DFT results

* H-covered Si(111) at 2.6 H atoms/nm², starting from the clean (2×2) reconstruction with adatoms and rest atoms, 1.53 nm² cell: r2SCAN+rVV10 (remark: a rebuilt layer, which a real surface needn't reach; from a provisional projection) ICOHP_avg,before of retained Si–Si back bonds for surface Si that ends up bonded to 1 added H -5.09 eV, ICOHP_avg,after of retained Si–Si back bonds for surface Si coordinated by 1 added H -5.36 eV